We ran harmonic transition-state theory on r2SCAN+rVV10//rev-vdW-DF2 on the reaction Ru(tmm)(CO)3* → Ru(CH2C(CH)CH2)(CO)3* + H* on Ru/Si-terminated CsCl-type RuSi(110) (tmm: trimethylenemethane) (remark: the same calculation in rev-vdW-DF2 missed its lab check on barriers; the barrier may be too low, as DFT didn't follow the whole path) and found that its log10 of the forward rate coefficient in s⁻¹ at 200 °C is 3.9, its log10 of the forward rate coefficient in s⁻¹ at 300 °C is 5.4, its log10 of the forward rate coefficient in s⁻¹ at 400 °C is 6.5, its log10 of the reverse reaction rate per site in s⁻¹ at unit coverages and 300 °C is -6.6 and its common logarithm of the reaction probability per molecule striking the surface from the gas at 300 °C is -6.1. We ran harmonic transition-state theory on optB88-vdW//rev-vdW-DF2 on the reaction cyclo[C(CH2CH3)CH2CH2CHCH]* → EtCpH* + H* on Al-terminated RuAl(100) (EtCpH: 1-ethylcyclopentadiene) (remark: the same calculation in rev-vdW-DF2 missed its lab check on barriers) and found that its log10 of the forward rate coefficient in s⁻¹ at 200 °C is 0.4, its log10 of the forward rate coefficient in s⁻¹ at 300 °C is 2.5, its log10 of the forward rate coefficient in s⁻¹ at 400 °C is 4.1 and its log10 of the reverse reaction rate per site in s⁻¹ at unit coverages and 300 °C is 2.9.